compound	space group	theory	result
FeNi2GaN	P4/mmm	r²SCAN	E_f -0.18 eV per atom
Y2Ni4GaSn3	P-4m2	r²SCAN	reflectivity at 450 nm 40 %; reflectivity at 550 nm 44 %; reflectivity at 633 nm 51 %; reflectivity at 650 nm 52 %
tetragonal InTe	I4/mcm	r2SCAN+rVV10	real part of the dielectric function at 633 nm 20; imaginary permittivity ε″ at 633 nm 5.4
C16H14CdN6	P21/c	r2SCAN+rVV10 shifted to the HSE06 gap	static refractive index n(0) 1.81; high-frequency dielectric constant 3.29; n at 589 nm 1.87; optical birefringence (λ → ∞) 0.125; Δn at 589 nm 0.151; Vd 17
monoclinic InAg3Ba2	Cm	r²SCAN	occupation n_5p per Ba atom 6.0; mean energy of the filled barium 5p states measured from the Fermi level -14.06 eV; occupation n_4d per Ag atom 9.9; mean energy of the filled silver 4d states measured from the Fermi level -4.77 eV; occupation n_5s per In atom 1.6; mean energy of the filled indium 5s states measured from the Fermi level -5.31 eV
cubic InAu2Sc	Fm-3m	r²SCAN	interband contribution to ε2 at 3 eV 11; interband contribution to ε2 at 5 eV 8.5
orthorhombic Ni6B2P	Immm	r²SCAN	Drude plasma energy ħΩ_p 3.53 eV; root-mean-square Fermi velocity 3.08 ×10⁵ m/s; bulk resistivity × electron mean free path 12.9 ×10⁻¹⁶ Ω m²; smallest principal plasma frequency 3.16 eV; ħω_p (max) 3.84 eV; ρ0λ along the best axis 10.9 ×10⁻¹⁶ Ω m²
triclinic V2ZrMnO6	P1	r2SCAN+U	magnitude of the Zr quadrupole coupling constant 40.1 MHz; highest nuclear quadrupole resonance frequency of zirconium 12.0 MHz
trigonal Ag2GeTeO6	P-31c	r²SCAN	average net Bader charge per Ag atom 0.73 e; average net Bader charge per Ge atom 2.51 e; average net Bader charge per Te atom 3.36 e; average net Bader charge per O atom -1.22 e
trigonal Ga2Ca2Se2S3	P-3m1	r2SCAN+rVV10	Ga–S nearest-neighbor distance 2.18 Å; Ga–Se nearest-neighbor distance 2.50 Å; Ca–S nearest-neighbor distance 2.74 Å
monoclinic NbRbS6	Cc	r2SCAN + SOC	hole-band spin splitting 7 meV; spin-splitting energy ΔE (CB) 15 meV
monoclinic OsTl2Cl2F4	C2/m	r²SCAN	unsigned on-site spin magnetic moment (Os, w/ SOC) 0.91 μ_B